Calculated properties

compound, space group, system, functional, result
"threefold vacancy beside two Sc in HfO2, 4 nm on 4.5 nm of SiO2", -, -, HSE06 defect levels and relaxation energies in a Poisson and trap-rate device model, MW 2.69 V; log10 retention time (s) 11; log10 of the erase time in seconds -2.30
Pb3Cu2Si2S8, C2, "(001) surface, against: CdTe", r2SCAN+rVV10, ionisation potential from a semi-local functional 4.57 eV; EA (semi-local DFT) 3.21 eV
strontium bismuth cobalt oxide (Sr2BiCoO6), No. 14, -, r2SCAN+U, calculated smallest direct gap 0.94 eV
Cu4TeI2, R3m, no spin, HSE06+D3, calculated smallest direct gap 1.38 eV; volumetric mass density 6.77 g/cc
HfAuGa, P-6m2, -, DFT-r2SCAN, compression modulus 146 GPa
Sr-åkermanite (Sr2MgSi2O7), -, -, DFT-r2SCAN, total magnetic moment per atom 0.0 Bohr magnetons per atom
RhOF, No. 33, -, DFT-r2SCAN, volumetric mass density 6.90 g/cc; cohesive energy (E_coh) 4.21 eV per atom; density of states at the Fermi level 0.091 per eV per atom
intermetallic CaCu5, No. 191, -, DFT-r2SCAN, volumetric mass density 6.72 g/cc; cohesive energy (E_coh) 3.71 eV per atom; density of states at the Fermi level 0.38 per eV per atom
thallium silver telluride (TlAg3Te2), No. 12, (001) surface, r2SCAN+rVV10, ionization energy 4.1 eV
InGaTeO6, No. 149, -, NEVPT2, vertical excitation energy to the ⁴T2 state of Cr(III) 1.44 eV; ⁴A2→⁴T1(F) transition energy of Cr³⁺ 2.31 eV
intermetallic Ca2Hf5Be12 (0001), No. 166, -, DFT-r2SCAN, vacuum work function 3.3 eV
barium calcium titanium hydride (BaCa2Ti2H14), No. 139, -, DFT-r2SCAN, volumetric mass density 2.96 g/cc; decomposition energy (negative if stable) -93 meV per atom; cohesive energy (E_coh) 3.12 eV per atom